Simulation summary

PtNiGeSi (space group Pm, no. 6), at 2.5 GPa; PBEsol; maximum first-shell bond length around platinum 2.902 Å; volumetric strain -1.358 %
Pt4GeSi3 (space group Pm, no. 6), uniaxial [010] strain of +1%; PBEsol; maximum first-shell bond length around platinum 2.980 Å; mean transverse normal strain -0.390 %
TiPt7Si5Ge3 (space group Pm), +2.25% uniaxial strain along [100]; PBEsol (remark: doubtful); maximum first-shell bond length around platinum 3.100 Å
HfPtSi2 (space group Pmc21, no. 26), -3.6% isotropic strain within the (010) plane; r²SCAN; maximum first-shell bond length around platinum 2.559 Å; ε⊥ (normal to the (010) plane) 3.611 %
Pt2Ni2SiGe3 (space group Pm, no. 6), uniaxial [001] strain of +1%; PBEsol; maximum first-shell bond length around platinum 2.926 Å; mean transverse normal strain -0.323 %
PtSn4 (space group Ccce, no. 68), -1.5% isotropic strain within the (001) plane; LDA; maximum first-shell bond length around platinum 2.764 Å; ε⊥ (normal to the (001) plane) 1.056 %
MgHfFe2Pt2 (space group Imm2, no. 44), +1% isotropic strain within the (001) plane; PBE; maximum first-shell bond length around platinum 3.085 Å; ε⊥ (normal to the (001) plane) -0.994 %
Pt2GeSi (space group Pmc21, no. 26); PBEsol; maximum first-shell bond length around platinum 2.944 Å
PtPdNi2Ge4 (space group Pm, no. 6), +1.5% isotropic strain within the (001) plane; PBEsol; maximum first-shell bond length around platinum 2.933 Å; ε⊥ (normal to the (001) plane) -1.815 %
ZrPtS4 (space group P2/m), -1.5% uniaxial strain along [010]; PBE+D3(BJ); maximum first-shell bond length around platinum 2.445 Å; mean transverse normal strain 0.461 %
PtNi2 (space group Immm, no. 71); PBEsol; maximum first-shell bond length around platinum 2.632 Å
Pt3NiGe2Si2 (space group Pm), -4.5% biaxial strain in the (001) plane; PBEsol; maximum first-shell bond length around platinum 2.983 Å; ε⊥ (normal to the (001) plane) 5.415 %
Pt3IrSi4 (space group Pm, no. 6), -3% isotropic strain within the (001) plane; PBE; maximum first-shell bond length around platinum 2.982 Å; ε⊥ (normal to the (001) plane) 2.877 %
PdPt2NiSi4 (space group Pm, no. 6), at 2 GPa; r²SCAN; maximum first-shell bond length around platinum 2.910 Å; volumetric strain -1.077 %